Computed values

* Rb₂AlPu₃O₁₂ (No. 166): r²SCAN shifted to the HSE06 gap long-wavelength refractive index 2.18, ε∞ 4.76, real part of the complex refractive index at 589 nm 2.44, long-wavelength refractive-index anisotropy 0.188, birefringence (λ = 589 nm) 0.487, optical absorption edge at 1 μm⁻¹ (direct transitions only) 2.39 eV